{"formula": "orthorhombic GaInCdTe4", "sg": "#16", "xc": "DFT (PBEsol)", "polycrystalline shear wave velocity [km/s]": 1.599, "Debye temperature ΘD from the average sound velocity [K]": 165.4}
{"formula": "orthorhombic SnPbCs2I6", "sg": "#26", "xc": "DFT (LDA)", "ΔEf [eV atom⁻¹]": -1.3}
{"formula": "trigonal PtZrSe4", "sg": "#164", "xc": "GFN1-xTB (tight binding)", "remark": "doubtful: it relaxed to a cell whose proportions differ from the given one's by over 8%", "average DOS within approximately ±0.4 eV of the Fermi level [states/eV per atom]": 0.565}
{"formula": "orthorhombic NbPb2ScO6", "sg": "#38", "xc": "DFT (PBEsol)", "directionally averaged hole effective mass (harmonic mean) [mₑ]": 0.569, "GH [GPa]": 49.17, "Young's modulus E in the Hill approximation [GPa]": 128.2, "Hill-averaged Poisson ratio": 0.304, "vL (polycrystal) [km/s]": 4.719}